Computed values

With PBEsol, we obtain for Te(Sb) (site 1 of 5) in In4Al2PSb5 (P3m1) (1 in 15) a substitution energy of 0.02 eV.